## Pd at the symmetric Σ17 [001] tilt grain boundary with (530) boundary plane in bcc Mo, solute coverage of one atom per 0.87 nm²
DFT (PBEsol) results
remark: the same calculation in r2SCAN missed its lab check
lowest segregation energy, referenced to a substitutional site in bulk Mo (negative values favour segregation): -1.12 eV

## HfO2/SiO2/(110) Si heterostructure, O atom (bonded to 3 Hf at 1.97 to 2.66 Å; 2.8 Å from the defect's centre; 2.5 Å into the amorphous HfO2 from the SiO2/HfO2 interface nearest the channel's upper face) at an O vacancy (charge 0; 2.9 Å into the amorphous HfO2 from the SiO2/HfO2 interface nearest the channel's upper face) in a stack
PBEsol ΔSCF on HSE06 geometries results
remark: atoms' shifts narrowly missed their lab check; one small model of the interface; includes this model's interface dipole; not converged with the cell's size
ΔEB(O 1s) relative to the average inside the defect-free amorphous SiO2 on the upper channel surface: -2.07 eV
initial-state part of the O 1s CLS referenced to the defect-free amorphous SiO2 mean line on the channel's upper face: -0.61 eV

## amorphous phase of In-Ga-Zn-O with 2:1:1 cation stoichiometry, 10 non-hydroxyl O atoms (those within 4 Å of the defect) at interstitial H (charge +1; as a hydroxyl; nearest metals Zn at 2.6 Å, In at 2.7 Å, In at 3.0 Å, In at 3.0 Å and In at 3.0 Å)
DFT (r2SCAN) results
remark: not checked against measurements; a learned potential made the glass; includes a lasting rearrangement of the glass; without the cell's charged background, about 0.2 eV higher per unit of positive charge
average O 1s XPS binding-energy shift (initial-state approximation, referenced to the same atoms without the defect): -0.16 eV

## Si4O5N2 in non-crystalline form, reaction Si-N + HCl → Si-Cl + H-N of one molecule with one Si-N bond, one bond selected for low ETS, r = 1.62 Å, CN(attacked Si) = 4 N, CN(leaving N) = 2 Si, θ(Si–N–Si) = 142°
r2SCAN+rVV10 results
remark: a learned potential made the glass
ZPE(pre-reaction complex) − ZPE(free molecule) − ZPE(empty glass): 0.05 eV